First-principles data

We ran strained cells' stresses (r2SCAN+rVV10) on Ag2GeTe3 in Cmc21 (temperature: 600, bands: hse06, carriers: holes, doping: 19) and found that its longitudinal modulus used as AMSET input is 64 GPa.